r2SCAN on r2SCAN+rVV10 geometries run on clean GaAs(110), reacted N2O (split into N2 (with no bond to the surface) and O (on Ga)), coverage 0.74 per nm² (remark: other products may be lower) finished: ΔE_vac relative to the adsorbate-free surface = -0.07 eV